According to r2SCAN+rVV10, a CuGaTeSe(110) slab (Cc) has an E_surf of 0.58 J/m^2. According to r²SCAN, a V₂Mo(110) slab (I4/mmm) has an E_surf of 2.71 J/m^2.